{"formula": "cubic ordered Al0.25In0.75Sb", "sg": "No. 215", "xc": "DFT-PBE", "remark": "doubtful", "highest Γ-point phonon frequency of the simulation cell [cm⁻¹]": 268.9}
{"formula": "Al4Se3S", "sg": "P3m1", "case": "Zn substituting for Al (site 2 of 4), 1 in 16", "xc": "r2SCAN+D3(BJ)-ATM", "cell spin magnetic moment [μB]": 1, "highest spin magnetic moment among all atomic sites [μB]": 0.077}
{"formula": "Ti2CN", "sg": "R-3m", "case": "V substituting for Ti, 1 in 14", "xc": "DFT-PBE", "average DOS within approximately ±0.4 eV of the Fermi level [states/eV per atom]": 0.345}
{"formula": "cubic yttrium indium nitride YIn3N4", "sg": "No. 221", "xc": "r2SCAN+rVV10", "enthalpy of mixing ΔH_mix from the Fm-3m end members YN and InN [meV atom⁻¹]": 33.17}
{"formula": "rhombohedral TiTaCN", "sg": "No. 160", "xc": "DFT-PBEsol", "V/N [A^3/atom]": 10.2}
{"formula": "rhombohedral lithium niobium sulfide LiNbS3(11-20)", "sg": "No. 161", "case": "6.3 Å thin film", "xc": "DFT-PBE", "nearest-neighbor distance averaged over all atoms [Å]": 2.328, "vertical distance between the film's topmost and bottommost nuclei [Å]": 5.471, "minimum interatomic distance [Å]": 2.204}
{"formula": "tetragonal ordered ZnTe0.25Se0.5S0.25", "sg": "No. 111", "case": "neutral S-on-Se antisite defect, 32 atoms per supercell, pure elements as reference", "xc": "DFT-PBEsol", "formation energy [eV]": -0.20}
{"formula": "Sn2SSe2Te", "sg": "Pm", "case": "sheet, 2 layers", "xc": "DFT-PBEsol", "remark": "doubtful", "WF [eV]": 5.50}
{"formula": "SiGe5", "sg": "I-4m2", "case": "(100) surface, 4.0 Å film, hydrogen-capped", "xc": "DFT-PBEsol", "surface formation energy with respect to the bulk and H2 molecules [J m-2]": 0.317}
{"formula": "VTaAs2Br2", "case": "sheet", "xc": "DFT-PBEsol", "total magnetic moment per atom [μB per atom]": 0.18}
{"formula": "monoclinic GeCSi6", "sg": "No. 8", "xc": "DFT (r2SCAN)", "mean Ge–neighbor distance (4 nearest neighbors) [Å]": 2.321, "mean C–neighbor distance (4 nearest neighbors) [Å]": 2.034}
{"formula": "monoclinic ordered SnS0.5Se0.5", "sg": "No. 11", "xc": "rev-vdW-DF2", "V/N [A^3/atom]": 26.1}
{"formula": "tetragonal ZrCuSiAs(100)", "sg": "No. 129", "case": "7.3 Å thin film", "xc": "PET-OMat-S (machine-learned potential)", "surface energy γ [J m-2]": 1.54}
{"formula": "orthorhombic MgGa2GeN4", "sg": "No. 25", "case": "In-for-Ge substitution, biaxially strained by +2% in the ordered crystal's own (001) plane, 1 out of 4", "xc": "DFT-PBE", "calculated largest gap near E_F [eV]": 1.328, "calculated ε(lowest unoccupied) − ε(highest occupied) [eV]": 0.000}
{"formula": "rhombohedral ordered AlAs0.75Sb0.25(11-20)", "sg": "No. 160", "case": "4.1 Å thin film", "xc": "DFT-PBE", "nearest-neighbor distance averaged over all atoms [Å]": 2.449, "vertical distance between the film's topmost and bottommost nuclei [Å]": 3.032, "minimum interatomic distance [Å]": 2.414}
{"formula": "tetragonal tungsten digermanide", "sg": "No. 139", "xc": "DFT (r2SCAN)", "ΔH_f [eV atom⁻¹]": 0.12}
{"formula": "orthorhombic Ru11Rh intermetallic", "sg": "No. 38", "case": "neutral H interstitial, 36-atom supercell, Ru-rich conditions", "xc": "DFT (r2SCAN)", "formation energy [eV]": 0.31}
{"formula": "alpha-titanium", "sg": "No. 194", "xc": "DFT-PBEsol", "average DOS within approximately ±0.2 eV of the Fermi level [states/eV per atom]": 1.102, "Fermi velocity averaged over the Fermi surface [10⁵ m/s]": 2.692}
{"formula": "tetragonal WGeSi", "sg": "No. 107", "xc": "DFT-PBE", "remark": "doubtful: it includes the strain energy of another functional's geometry", "ΔH_f [eV atom⁻¹]": -0.09}
{"formula": "tetragonal BFN", "sg": "No. 123", "case": "neutral O vacancy defect (next to 2 Nb), 30 atoms per supercell, pure elements as reference", "xc": "DFT-PBEsol", "remark": "not the ground state", "formation energy [eV]": 5.29}
{"formula": "tetragonal Cd2ZnS2Se(100)", "sg": "No. 119", "case": "4.1 Å thin film", "xc": "vdW-DF-cx", "ionization potential [eV]": 5.76}
{"formula": "CdHg2S3", "sg": "P3m1", "case": "Ag substituting for Hg (site 1 of 2), 1 in 8", "xc": "DFT-PBEsol", "lattice parameter a [Å]": 4.130, "cell length c [Å]": 10.12, "doped-site bond distance d_avg, averaged over the 4 nearest neighbours [Å]": 2.465, "change in cell volume per atom [%]": -1.483}
{"formula": "trigonal SnGeSi(11-20)", "sg": "No. 156", "case": "8.3 Å film with H-terminated surfaces", "xc": "optB86b-vdW", "conduction band minimum below the vacuum level [eV]": 3.62}
{"formula": "orthorhombic barium metatantalate", "sg": "No. 55", "xc": "HSE06@PBE", "calculated E_g [eV]": 4.72, "lab value": "BaTa2O6 (orthorhombic): band gap 4.1 eV"}